Calculated properties

formula & space group & theory & volume [Å³/atom] \\
\hline
tetragonal CaPtSi3 (calcium platinum silicide) & I4mm & PBEsol & 17.4 \\
cubic Co2GaGe (cobalt gallium germanide) & Fm-3m & r²SCAN & 11.8 \\
Na2Cu5Ge4O14 & P-1 & r2SCAN+U & 12.8 \\
orthorhombic Sc3Ni2Zn3 intermetallic & Cmcm & r²SCAN & 16.5 \\
monoclinic MgBF5 & C2/c & r²SCAN & 11.6 \\
tetragonal PdScBC & P4/nmm & r²SCAN & 12.4 \\
tetragonal Au2CuAsSe4 & I-4 & r2SCAN+rVV10 & 23.7 \\
triclinic K2SnS3 (potassium tin sulfide) & P-1 & r²SCAN & 30.2 \\